{"compound": "diffusion of aluminum along a Σ7 (321)[-111] symmetrical tilt grain boundary in face-centered cubic rhodium", "method": "r2SCAN", "remark": "this method missed its lab check", "vacancy-mediated migration barrier of substitutional Al on Rh sites along [-111], as an Al–vacancy pair [eV]": 0.98, "vacancy-mediated migration barrier of substitutional Al on Rh sites along [1-45], as an Al–vacancy pair [eV]": 0.98, "activation energy for migration of the Al interstitial or interstitialcy along [-111] [eV]": 1.78, "activation energy for migration of the Al interstitial or interstitialcy along [1-45] [eV]": 2.13}